Computed values

Task: estimate the HSE06+BSE result for Zn₂GeO₄ (I4̄2m).
Answer: refractive index n at 589 nm with electron-hole interaction 1.885
Experiment gives Zn2GeO4 (hexagonal, R-3) a refractive index of 1.769 (at 589 nm, in the basal plane).

Task: estimate the rVV10 result for CaGaSi (Pmmm) (in the SrGaSi lattice).
Answer: calculated band-gap energy 0.00 eV
When unstrained CaGaSi (phase not stated) is measured, the band gap is 0 eV (a metal, no gap).

Q: What does DFT (r2SCAN) give for NbRuSi (P6̄m2) (under biaxial strain of +3% in the (101̄0) plane)?
A: The lowest Γ-point phonon frequency excluding acoustic modes (imaginary reported as negative) is 114.6 cm^-1.

Q: What does r2SCAN+SOC give for Ba2CrSbO6 (Fm-3m)?
A: The magnetic moment is 0.30 μB/atom.

Q: What does DFT (r2SCAN) give for MgFeO4 (Pnc2) (on the lattice of MgRuO4) (remark: without LO-TO splitting)?
A: The highest optical phonon frequency at Γ is 720 cm^-1.

Task: estimate the PBEsol+D3(BJ)-ATM result for K4TeSe (P4/mmm) (remark: without LO-TO splitting).
Answer: highest optical phonon frequency at Γ 155 cm^-1

Task: estimate the DFT (LDA) result for ordered In₀.₅Al₀.₂₅Ga₀.₂₅Se (Cm) (remark: doubtful: it includes the strain energy of another functional's geometry).
Answer: formation enthalpy -0.50 eV atom⁻¹

Task: estimate the DFT (LDA) result for Hf₃C₂F (P3̄m1).
Answer: near-Fermi-level density of states (DOS, window half-width ≈ 0.2 eV) 0.326 states/eV per atom